Calculations on the reaction Ru(Me-amd)2(CO)2* → Ru(CH3NC(CH3)NCH2)(Me-amd)(CO)2* + H* on Ru(10-15) precovered with 5.9 Al per nm² (1.69 nm² cell, Me-amd: N,N'-dimethylacetamidinate) with rev-vdW-DF2 (remark: this method missed its lab check on clean surfaces' barriers) yield a forward barrier E_a,fwd, referenced to the adsorbed reactant of 0.74 eV and an apparent activation energy relative to the gas-phase reactant of -3.42 eV.